Simulation summary

According to r2SCAN+rVV10, a single C adatom on monolayer WS2 has a distance to the nearest S atom (at its lowest site) of 1.71 Å, a height above the clean surface's outermost atom (at its lowest site) of 1.69 Å, a Bader charge (at its lowest site) of -0.21 e and a magnitude of its Hirshfeld spin moment (at its lowest site) of 1.26 μB.